Cu₂CdSiSe₃S (Cm, monoclinic)
functional: DFT-HSE06
net magnetic moment μ: 0.00 Bohr magnetons per atom

ZnSn₃Nb₂O₉ (Cm, monoclinic)
functional: DFT-r2SCAN
net magnetic moment μ: 0.00 Bohr magnetons per atom

Sr2HoNbO6 (I4/m)
functional: DFT-r2SCAN
remark: 4f moments left out
net magnetic moment μ: 0.00 Bohr magnetons per atom

Sc₃Si₅ (P-62m, hexagonal)
functional: r²SCAN+rVV10
net magnetic moment μ: 0.00 Bohr magnetons per atom

Y₂Ge (Pnma, orthorhombic)
functional: DFT-r2SCAN
net magnetic moment μ: 0.62 Bohr magnetons per atom

cubic perovskite BaSiO3 (Pm-3m)
functional: DFT-r2SCAN
net magnetic moment μ: 0.00 Bohr magnetons per atom

Hf₅Rh₂In₄ (Pbam, orthorhombic)
functional: DFT-r2SCAN
net magnetic moment μ: 0.00 Bohr magnetons per atom

chalcopyrite ZnGeAs2 (I-42d)
functional: DFT-HSE06
net magnetic moment μ: 0.00 Bohr magnetons per atom

ScPtAl (P-62m)
functional: DFT-r2SCAN
net magnetic moment μ: 0.00 Bohr magnetons per atom

Zr₃Ga₅ (Cmcm, orthorhombic)
functional: DFT-r2SCAN
net magnetic moment μ: 0.00 Bohr magnetons per atom

BiU₂N₂ (I4/mmm, tetragonal)
functional: DFT-r2SCAN
net magnetic moment μ: 0.61 Bohr magnetons per atom

Ba3FeTa2O9 (P-3m1)
functional: r²SCAN+U
net magnetic moment μ: 0.00 Bohr magnetons per atom

YCr2AsO8 (Cm)
functional: r²SCAN+U
net magnetic moment μ: 0.00 Bohr magnetons per atom

RuPt₃ (P4/mmm, tetragonal)
functional: DFT-r2SCAN
net magnetic moment μ: 0.00 Bohr magnetons per atom

Li₄Ti₃Sn₂O₁₂ (C2/c, monoclinic)
functional: DFT-HSE06
net magnetic moment μ: 0.00 Bohr magnetons per atom

La₆FePb₂ (Fm-3m, cubic)
functional: DFT-r2SCAN
net magnetic moment μ: 0.03 Bohr magnetons per atom